compound, space group, case, method, remark, result
Mg₂CdZnO₄, Pm, -, GGA-PBEsol, without LO-TO splitting, maximum zone-center phonon frequency (no LO-TO splitting) 588 cm⁻¹
Ba₂CuO₂Cl₂, I4/mmm, -, rev-vdW-DF2, -, mean density of states in a window of roughly ±0.2 eV centred on EF 0.131 states/eV per atom
Y₃Se₂S₂, C2/m, -, r²SCAN, -, atomic volume 26.8 Å^3/atom
PdS (palladium sulfide), P6₃/mmc, "+2% (0001) biaxial strain, out-of-plane dimension fixed", MACE-MPA-0 (machine-learned potential), -, strain energy 7.948 meV atom⁻¹; mean in-plane stress σ∥ (positive = tensile) 3.785 GPa